Simulation summary

Task: estimate the LDA result for Ag2HfCl6 [R-3].
Answer: shear modulus (VRH average) 10.59 GPa, isotropic Young's modulus in the Voigt–Reuss–Hill (VRH) scheme 28.79 GPa, elastic constant C11 50.22 GPa, elastic constant C12 28.08 GPa and elastic constant C13 25.12 GPa